Simulation summary

| Compound | Symmetry | Case | Theory | Result |
|---|---|---|---|---|
| Nb<sub>3</sub>SeBr<sub>7</sub> | P3m1 | for T = 600 K | r2SCAN+rVV10 | lattice contribution to the thermal conductivity parallel to a 2.7 W/m-K; lattice thermal conductivity along the b axis 2.7 W/m-K; lattice thermal conductivity κ<sub>l</sub> in the c direction 0.53 W/m-K |
| TlNdS2 | R-3m | - | r2SCAN+rVV10 | vibrational free energy at 50 K 24 meV per atom; vibrational free energy at 100 K 18 meV per atom; vibrational free energy at 200 K -9 meV per atom; vibrational free energy at 298 K -46 meV per atom; vibrational free energy at 600 K -204 meV per atom; vibrational free energy at 1000 K -473 meV per atom |